DFT results

[r²SCAN+SOC] Mg3La3NiPd2 [P-62m], +2% biaxial strain in the (10-10) plane: density of states N(E) averaged over approximately E_F ± 0.2 eV = 0.746 states/eV per atom
[PBEsol+SOC] L12 Fe3Ga, spins parallel: density of states N(E) averaged over approximately E_F ± 0.2 eV = 0.559 states/eV per atom, maximum atom-resolved spin moment = 2.305 Bohr magnetons, max. abs. orbital moment on a single atom = 0.061 Bohr magnetons [experimental value: Fe3Ga (Fm-3m): ordered moment 1.5 μB (for Fe, 298 K, site A)]